Calculated properties

When the (100) surface of Ag2CuSn [Pmn21] (6.9 Å film) is calculated with MACE-MPA-0 (machine-learned potential), the surface energy is 0.61 J/m2. When the (001) face of cubic potassium tetrathioantimonate (K3SbS4) [I-43m, no. 217] (11.5 Å film) is calculated with PW91, the ionization energy is 5.50 eV. We ran PET-OMat-S (machine-learned potential) on rhombohedral ordered SnSe0.2Te0.8 [R-3m, no. 166] and found that its bulk modulus is 40 GPa. When triclinic In2ScGaAl4O12 [P1, no. 1] is calculated with HSE06, the calculated band gap is 4.12 eV. When the (010) face of orthorhombic TiMo [Cmmm, no. 65] (9.3 Å film) is calculated with LDA, the work function is 5.06 eV. We ran WC on orthorhombic SrCaSi [Pnma, no. 62] and found that its calculated widest gap near the Fermi level is 0.368 eV and its calculated gap between filled and empty levels is 0.368 eV. We ran GGA-PBE on Ga-site Pb in monoclinic Ga2Al2GeO8 [C2/m, no. 12] (1 in 4) and found that its lattice constant a is 12.65 Å, its lattice constant b is 3.066 Å, its lattice constant c is 9.567 Å, its mean distance from the doped site to its 6 nearest neighbours is 2.291 Å and its change in volume per atom is 6.842 %. We ran GGA-PBE on Mo-site Nb in orthorhombic Ti2MoSi6 [C222, no. 21] (1 in 4) and found that its lattice constant a is 4.724 Å, its lattice constant b is 8.179 Å, its lattice constant c is 6.535 Å, its mean distance from the doped site to its 10 nearest neighbours is 2.688 Å and its change in volume per atom is 0.772 %. We ran r2SCAN+D3(BJ) on WMoS2Se2 [Cm] and found that its lattice constant a is 12.78 Å, its lattice constant b is 3.235 Å and its lattice constant c is 5.605 Å. When the (11-20) face of rhombohedral Hf2CN [R-3m, no. 166] (6.4 Å film) is calculated with GGA-PBEsol, the surface energy is 3.49 J/m2. When a neutral Lu vacancy in LuNbO4 [P2/c] (24-atom cell, from the pure elements) is calculated with GGA-PBEsol, the defect formation energy is 14.33 eV. When the (010) face of β-NaFeO2-type lithium gallium disulfide (3.9 Å film) is calculated with GGA-PBEsol, the surface energy is 0.50 J/m2. We ran GGA-PBE on the (001) face of MnP-type zirconium monotelluride [Pnma, no. 62] (3.5 Å film) and found that its work function is 4.04 eV. When monoclinic RhNi2Al3 [C2/m, no. 12] is calculated with MACE-MPA-0 (machine-learned potential), the energy of formation is -0.79 eV/atom. When the (11-20) face of hexagonal ordered NiSe0.5S0.5 [P-6m2, no. 187] (3.6 Å film) is calculated with GGA-PBE, the mean distance to the nearest neighbour is 2.254 Å, the distance between the film's outermost nuclei is 2.456 Å and the shortest distance between two atoms is 2.210 Å. When a (11-20)-oriented slab of SrCd2Sb2 (about 9 Å thick, with P for the outermost Sb) is calculated with HSE06, the calculated band gap is 1.14 eV.